Calculated properties

At the BEEF-vdW against the same mixture level, orthorhombic beryllium vanadium nitride (Be<sub>2</sub>VN<sub>3</sub>) in Cmc2<sub>1</sub> (compare: mixture) shows a formation energy from competing phases (BEEF-vdW) of 63 meV/atom.
According to BEEF-vdW against the same mixture, triclinic RbCaO<sub>3</sub>H<sub>3</sub> in P1 (compare: mixture) has a formation energy from competing phases (BEEF-vdW) of 24 meV/atom.